DFT results

* AgIn3Sb2Te2 [P-4m2], temperature: 300, mass of: Ag, mass: 63.5: Boltzmann equation in r2SCAN+rVV10, with Ag's mass set to 63.5 (remark: without scattering by electrons) mean lattice thermal conductivity at 300 K by the Boltzmann equation in r2SCAN, with one element's mass changed 3.25 W/(m K), lattice thermal conductivity in its best direction at 300 K by the Boltzmann equation in r2SCAN, with one element's mass changed 3.71 W/(m K), lattice thermal conductivity in its worst direction at 300 K by the Boltzmann equation in r2SCAN, with one element's mass changed 2.34 W/(m K), ratio of the best direction's lattice thermal conductivity to the worst's at 300 K by the Boltzmann equation in r2SCAN, with one element's mass changed 1.58, mean lattice thermal conductivity with one isotope of each element at 300 K by the Boltzmann equation in r2SCAN, with one element's mass changed 3.26 W/(m K), lattice thermal conductivity along a at 300 K by the Boltzmann equation in r2SCAN, with one element's mass changed 3.71 W/(m K)